When Cu<sub>2</sub>AlGa<sub>3</sub>O<sub>8</sub> (No. 166) is calculated with HSE06 (remark: doubtful), the calculated E<sub>gap</sub> is 2.51 eV. We ran PBEsol on BaAg<sub>2</sub>Br<sub>8</sub> (No. 97) (remark: doubtful) and found that its unit cell dimension c is 11.86 Å.